Simulation summary

At the one-shot HSE06 on r2SCAN+rVV10 orbitals and geometries level, a free-standing (-111) film of 6 cation layers cut from monoclinic (P21/c) Hf0.5Zr0.5O2 (Hf and Zr in alternate planes, bare, doped with 2 Sc for Hf and 1 O vacancy per 44 Å² cell, dopants in the second cation layer) (remark: not checked against measurements; includes a move of the O vacancy to the surface) shows a Sc doping energy relative to bixbyite Sc2O3 as reactant and monoclinic HfO2 as product of 0.426 eV per Sc.

According to r2SCAN+rVV10, a vacuum-separated ZrO2 (011) slab containing 8 cation planes and constructed from the non-centrosymmetric orthorhombic structure (space group Pca2_1) (polar along c, each face carrying 3 × 2 F in place of 3 O per 38 Å²) (remark: not checked against measurements; includes the effect of the field from its faces' net charge) has an excess stress per surface in the direction of the 5.27 Å cell edge (positive values tensile) of -1.05 N/m, an excess stress per surface transverse to the 5.27 Å cell edge (positive values tensile) of -1.51 N/m and an unsigned excess shear stress τ per film face along the cell's 5.27 Å side of 0.03 N/m.

According to HSE06, a complex of oxygen replacing nitrogen and antisite boron on the nitrogen sublattice in hexagonal boron nitride (at the measured lattice, charge 0, spin 1/2, about C1 symmetry, nucleus: N with 3 B at 1.44 to 1.45 Å, 3.27 Å from the atom with the most spin, the lower in isotropic coupling's size of 2 such) has a principal component of A(¹⁴N) with the smallest absolute value of 2.30 MHz, a principal component of A(¹⁴N) with the second-largest magnitude of 2.35 MHz, a principal ¹⁴N hyperfine coupling constant of largest magnitude of 4.66 MHz and a core contribution to A_iso(¹⁴N) of -0.63 MHz.

At the r2SCAN level, a freestanding 4.96 nm thick membrane with (010) surface orientation, made of titanium disilicide [No. 63] (36 atomic layers thick, Si surface and Ti subsurface layers on each side, 1.99 Å apart before relaxation) shows a geometry-optimised interlayer separation (layers 1 and 2 from the top) of 2.103 angstrom, a geometry-optimised interlayer separation (layers 2 and 3 from the top) of 0.449 angstrom and a geometry-optimised interlayer separation (layers 3 and 4 from the top) of 1.637 angstrom.

At the rev-vdW-DF2 level, SiHCl3 on the N(CH3)2-modified Mo3Si(110) slab (silicon termination, initial N(CH3)2 surface density 3.7 per nm²) (lateral cell area: 1.35 nm²) (remark: the search may have missed a lower arrangement of the layer) shows a net atoms-in-molecules (AIM) charge of the adsorbate of -0.01 e, a change in surface work function after adsorption of 0.20 eV and an ω_max of the adsorbate (harmonic) of 2219 cm-1.

According to r2SCAN, boron at the coincidence interface joining Ru(0001) to β-Si3N4(0001) (solute at an Ru site, 1.0 Å from the interface plane, 1.58 nm² of interface per solute atom, matching 25:3 surface unit cells, rotated 30°, Si3N4 at 2.6% and 2.6% strain) (remark: not checked against measurements; an idealized interface, with no sites tried inside the Si3N4) has an E_seg vs. interstitial solute in bulk Ru (E_seg < 0: segregation favored) of -0.74 eV.

At the PBEsol level, an adsorbed Rh monomer at a type-B step (triangular microfacet) on Au(111) (remark: the adatom is metastable, as it's lower once it enters or rearranges the surface; functionals disagree on its spin) shows an adsorption energy difference between the foot of the step and the terrace (step minus terrace, negative if the step is favored) of -1.053 eV.

According to r2SCAN, tin replacing antimony in Al8SbAs7 [No. 216] (ordered phase of the alloy) has a tin Bader net charge at a total defect charge of -1 of -2.18 e.

According to optB86b-vdW on r2SCAN geometries, vacancy-mediated migration of titanium in palladium silicide [No. 189] (Pd sublattice, paired with V_Pd, rich limits at the elemental references or the onset of spontaneous vacancy formation, other compounds not considered) (remark: the same calculation in r2SCAN missed its lab check; diffusion in real samples may be far faster) has a diffusion activation energy at the equilibrium vacancy concentration under Pd-rich conditions of 3.00 eV and a diffusion activation energy at the equilibrium vacancy concentration under Si-rich conditions of 1.99 eV.

According to r2SCAN ΔSCF on r2SCAN+rVV10 geometries, an O atom (bonded to C, and to Mg of the surface; one of 2 alike) of intact adsorbed Mo(CO)6 on pristine MgO (100) facet (coverage 0.71 × 10¹⁴ cm⁻²) (remark: not checked against measurements; a bond of the surface opens) has a ΔEB(O 1s) vs. O bonded to C in gas-phase molybdenum hexacarbonyl of -2.30 eV, an initial-state part of the O 1s shift (relative to O bonded to C in gaseous hexacarbonylmolybdenum) of -1.31 eV and a final-state (screening) part of the O 1s shift (relative to O bonded to C in gaseous hexacarbonylmolybdenum) of -0.99 eV.

At the PBEsol level, the band of the symmetric N-H stretch of weakly hydrogen-bonded NH2 bonded to Si (one mode per cell) at the reacting site after the step N-H* + N-Hf(NH2)3* → (N)2Hf(NH2)2* + NH3 (earlier: HfCl4 binds at N-H and loses Cl as HCl, then NH3 replaces the grafted group's Cl with NH2, releasing HCl (three times)) on (0001) face of beta-Si3N4 carrying 6.0 NH2 sites and 6.0 NH sites per nm² (A_cell = 1.5 nm²) (remark: such values missed their lab check in r2SCAN+rVV10; the product may have lower forms) shows a harmonic wavenumber of 3397 cm-1.

At the r2SCAN ΔSCF level, Hf on Y's site next to Si on Y's site in cubic Y2O3 [Ia-3] (charge 0, on the Y site with 6 O at 2.25 to 2.33 Å, atom: O with 1 Hf at 2.05 Å and 2 Y at 2.17 to 2.19 Å, 2.1 Å from the defect) (remark: such values missed their lab check) shows an O 1s BE shift vs. pristine crystal of -0.34 eV, an initial-state contribution to the O 1s core-level shift relative to the perfect crystal of -0.38 eV and a final-state term of the O 1s CLS (referenced to the defect-free bulk) of 0.04 eV.